First-principles data

## (0001)-oriented β-Si₃N₄ covered by NH₂ and NH species at respective areal densities of 6.0 and 6.0 per nm², etch step (*N)2(*NH)Si(OCH3) + HF(g) + H2O(g) → (*N)2(*NH)SiF + CH3OH(g) + H2O(g) (HF replacing OCH3, with H2O as the proton's relay), A_cell = 1.50 nm²
HSE06-D3(BJ)//r2SCAN+rVV10 results
remark: not checked against measurements; a proton is already shared or passed in the adsorbed state
co-adsorption energy of the two reactant molecules (negative if bound): -1.32 eV

## hydroxylated α-cristobalite SiO₂(101) with 4.9 single silanols per nm², etch step (*O)2(*S)SiF + HF(g) + NH3(g) → (*O)(*S)SiF2 + *OH + NH3(g) (HF breaking the Si-O back bond, with NH3 as the proton's relay; S in place of one of the site's O neighbours), 1.63 nm² slab cell
ωB97M-V//r2SCAN+rVV10 with a CCSD(T) cluster correction results
remark: not checked against measurements; a proton is already shared or passed in the adsorbed state
co-adsorption energy of both molecules before reaction (negative if bound): -1.43 eV